Simulation summary

PBE gives YLaO3 (space group P3m1, no. 156) (remark: doubtful) a birefringence (ne − no) of -0.047.
PBE gives ilmenite-type MgSiO3 (remark: doubtful) a birefringence (ne − no) of -0.036. Measurements on MgSiO3 (enstatite, Pbca) find a size of the birefringence of 0.009 (single crystal, at 589 nm, natural gem mineral).